DFT results

[HSE06] hexagonal boron nitride, Be substituting for B next to a N antisite on the B site, at the measured lattice, charge 0, spin 1/2, about Cs symmetry, nucleus: N with 3 N at 1.34 to 1.40 Å, part of the defect and with the most spin: principal component of A(¹⁴N) with the smallest absolute value = 5.25 MHz, intermediate-magnitude principal value of the ¹⁴N hyperfine tensor = 5.34 MHz, principal ¹⁴N hyperfine coupling constant of largest magnitude = 99.5 MHz, core-polarization contribution to the ¹⁴N isotropic hyperfine coupling constant = -32.7 MHz
[HSE06] wurtzite gallium nitride, Ge substituting for Ga next to a N interstitial, charge +1, spin 1/2, about C1 symmetry, nucleus: N with 4 Ga at 1.93 to 1.96 Å, 2.82 Å from the atom with the most spin: principal component of A(¹⁴N) with the smallest absolute value = 6.18 MHz, intermediate-magnitude principal value of the ¹⁴N hyperfine tensor = 6.23 MHz, principal ¹⁴N hyperfine coupling constant of largest magnitude = 12.1 MHz, core-polarization contribution to the ¹⁴N isotropic hyperfine coupling constant = -1.80 MHz
[HSE06] wurtzite AlN (P63mc), Zn on Al's site next to interstitial H, charge +1, spin 1/2, about Cs symmetry, nucleus: N with 4 Al at 1.89 to 1.91 Å, 2.98 Å from the atom with the most spin, mean of 2 alike: principal component of A(¹⁴N) with the smallest absolute value = -1.02 MHz, intermediate-magnitude principal value of the ¹⁴N hyperfine tensor = -1.03 MHz, principal ¹⁴N hyperfine coupling constant of largest magnitude = 7.07 MHz, core-polarization contribution to the ¹⁴N isotropic hyperfine coupling constant = -2.63 MHz
[HSE06] hafnium oxide (HfO₂) (Pca2₁), N substituting for O next to N substituting for O, charge +3, spin 1/2, on the O site with 3 Hf at a mean 2.10 Å and the O site with 4 Hf at a mean 2.18 Å, about C1 symmetry, nucleus: N with 1 N at 1.17 Å and 2 Hf at 2.21 to 2.24 Å, part of the defect, 1.17 Å from the atom with the most spin (remark: the electron may be partly the host's own): principal component of A(¹⁴N) with the smallest absolute value = -17.4 MHz, intermediate-magnitude principal value of the ¹⁴N hyperfine tensor = -20.5 MHz, principal ¹⁴N hyperfine coupling constant of largest magnitude = 38.0 MHz, core-polarization contribution to the ¹⁴N isotropic hyperfine coupling constant = -16.7 MHz
[HSE06] Si2N2O (Cmc21), Ni on Si's site, charge -2, spin 1, about C1 symmetry, nucleus: N with 2 Si at 1.64 to 1.65 Å and 1 Ni at 1.93 Å, 1.93 Å from the atom with the most spin: principal component of A(¹⁴N) with the smallest absolute value = 1.11 MHz, intermediate-magnitude principal value of the ¹⁴N hyperfine tensor = 1.34 MHz, principal ¹⁴N hyperfine coupling constant of largest magnitude = 4.71 MHz, core-polarization contribution to the ¹⁴N isotropic hyperfine coupling constant = -0.83 MHz
[HSE06] zirconium silicate (ZrSiO₄) (I4₁/amd), F substituting for O next to N substituting for O, charge -1, spin 1/2, about Cs symmetry, nucleus: N with 1 Si at 1.63 Å and 2 Zr at 2.06 to 2.15 Å, part of the defect, 4.63 Å from the atom with the most spin (remark: this charge is never the stable one): principal component of A(¹⁴N) with the smallest absolute value = 0.06 MHz, intermediate-magnitude principal value of the ¹⁴N hyperfine tensor = -0.08 MHz, principal ¹⁴N hyperfine coupling constant of largest magnitude = -0.08 MHz, core-polarization contribution to the ¹⁴N isotropic hyperfine coupling constant = 0.02 MHz
[HSE06] B1 magnesium oxide, N substituting for O next to N substituting for O, charge +3, spin 1/2, about C2v symmetry, nucleus: N with 1 N at 1.19 Å and 6 Mg at 2.17 to 2.54 Å, part of the defect and with the most spin: principal component of A(¹⁴N) with the smallest absolute value = -17.8 MHz, intermediate-magnitude principal value of the ¹⁴N hyperfine tensor = -18.2 MHz, principal ¹⁴N hyperfine coupling constant of largest magnitude = 61.5 MHz, core-polarization contribution to the ¹⁴N isotropic hyperfine coupling constant = -26.0 MHz
[HSE06] HfZrO4 (Pc), N on O's site next to Sr on Hf's site, polar orthorhombic phase, Hf and Zr in alternate (001) planes, charge +2, spin 1/2, on the O site with 2 Hf and 1 Zr at a mean 2.11 Å, about C1 symmetry, nucleus: N with 2 O at 1.32 to 1.35 Å, 1 Zr at 2.23 Å, 1 Sr at 2.53 Å and 1 Hf at 2.65 Å, part of the defect and with the most spin: principal component of A(¹⁴N) with the smallest absolute value = -0.57 MHz, intermediate-magnitude principal value of the ¹⁴N hyperfine tensor = 1.02 MHz, principal ¹⁴N hyperfine coupling constant of largest magnitude = 106 MHz, core-polarization contribution to the ¹⁴N isotropic hyperfine coupling constant = -34.5 MHz
[HSE06] β-silicon nitride (P6₃/m), Ge substituting for Si next to a Si antisite on the N site, charge +2, spin 1/2, on the N site with 3 Si at a mean 1.74 Å, about Cs symmetry, nucleus: N with 3 Si at 1.73 Å, 5.39 Å from the atom with the most spin, mean of 2 alike: principal component of A(¹⁴N) with the smallest absolute value = 0.88 MHz, intermediate-magnitude principal value of the ¹⁴N hyperfine tensor = 0.90 MHz, principal ¹⁴N hyperfine coupling constant of largest magnitude = 1.72 MHz, core-polarization contribution to the ¹⁴N isotropic hyperfine coupling constant = -0.21 MHz